Simulation summary

Q: What does DFT (PBE) give for ZnSiO3 (zinc metasilicate) in Pmn2_1?
A: The me* is 0.42 m0.

Task: estimate the DFT (PBEsol) result for YNbO4 (yttrium niobate) in P-4m2 (remark: doubtful: it includes the strain energy of another functional's geometry).
Answer: ΔHf -3.05 eV atom⁻¹